Crystal, Space group, Case, Functional, Result
CoNiSi₂, "Pmm2, #25", "uniaxial strain ∥ [001]: -1.5%, transverse dimensions constant", GGA-PBEsol, mean nearest-neighbor separation 2.311 Å; minimum first-shell coordination distance d_min of Co 2.306 Å; largest Co–ligand distance in the first coordination shell 2.866 Å
Hf2TiS3Se3, P3m1, "+2.4% biaxial strain in the (0001) plane, other dimensions held", PBE+D3(BJ), mean nearest-neighbor separation 2.559 Å; minimum first-shell coordination distance d_min of Ti 2.453 Å; largest Ti–ligand distance in the first coordination shell 2.619 Å
WMo₂, "Fmmm, #69", +1.2% [100]/[001] shear strain, GGA-PBEsol, mean nearest-neighbor separation 2.700 Å; minimum first-shell coordination distance d_min of W 2.707 Å; largest W–ligand distance in the first coordination shell 2.737 Å
ordered Cd₀.₅Zn₀.₅Cl₂, -, "nanosheet, biaxially strained in plane by +1%", GGA-PBE, mean nearest-neighbor separation 2.529 Å; z_max − z_min of the atomic positions 2.947 Å; minimum first-shell coordination distance d_min of Cd 2.652 Å; largest Cd–ligand distance in the first coordination shell 2.717 Å